{"formula": "wurtzite Al0.67Sc0.33N with Ca on 2.08% of the cation sites and O on 2.08% of the anion sites", "case": "stress-free, one quasi-random Al31Sc16CaN47O cell", "xc": "r2SCAN+rVV10", "longitudinal wave velocity along the c axis at constant electric displacement [km s⁻¹]": 8.71}
{"formula": "wurtzite AlN co-doped with Zn (4.17% of cation sites) and V (2.08% of cation sites)", "case": "fully relaxed Al₄₅Zn₂VN₄₈ supercell, one special quasi-random structure", "xc": "r²SCAN", "longitudinal wave velocity along the c axis at constant electric displacement [km s⁻¹]": 10.72}
{"formula": "wurtzite GaN with Sc on 16.7% of the cation sites", "case": "(0001) film at -1% biaxial strain, one quasi-random Ga40Sc8N48 cell", "xc": "PBEsol", "remark": "not checked against measurements", "longitudinal wave velocity along the c axis at constant electric displacement [km s⁻¹]": 7.57}
{"formula": "wurtzite Al0.67Sc0.33N with B on 16.7% of the cation sites", "case": "stress-free, one quasi-random Al24Sc16B8N48 cell", "xc": "r²SCAN", "longitudinal wave velocity along the c axis at constant electric displacement [km s⁻¹]": 8.53}